DFT results

ordered Hf₀.₅Zr₀.₅O₂ (space group P-4m2) (+2.4% biaxial strain in the (001) plane) was studied in DFT-PBE, where its ε_⊥ (normal to the (001) plane) equals -0.843 %.